First-principles data

CrTiV2O6 in R3, rhombohedral / r2SCAN+U / bulk modulus B0: 217 GPa
VS in P6_3/mmc, hexagonal / r²SCAN / bulk modulus B0: 97 GPa
Hf2IrAl3 in P6_3/mmc, hexagonal / r²SCAN / bulk modulus B0: 162 GPa
La2GeI2 in P-3m1 / r2SCAN+rVV10 / bulk modulus B0: 24 GPa